DFT results

| Crystal | Symmetry | Case | Functional | Result |
|---|---|---|---|---|
| tetragonal ScTiPd₂ (110) | P4/mmm, no. 123 | 6.7-Å-thick slab | PET-OMat-S (machine-learned potential) | surface energy 1.17 J/m2 |
| monoclinic Y₃Pd₄Ga₄ | C2/m, no. 12 | Pb(Ga) defect, site fraction 1/12 | PBEsol | energy of substitution 1.05 eV |
| V3Al | P4/mmm | Cr substituting for V (9-fold site), 1 in 24 | r²SCAN | density of states N(E) averaged over approximately E_F ± 0.4 eV 0.826 states/eV per atom |
| orthorhombic Ta₄W₃Ir | Pmmm, no. 47 | Nb(Ta) defect (next to 2 Ir and 6 W), site fraction 1/16 | vdW-DF-C09 | density of states N(E) averaged over approximately E_F ± 0.4 eV 0.530 states/eV per atom |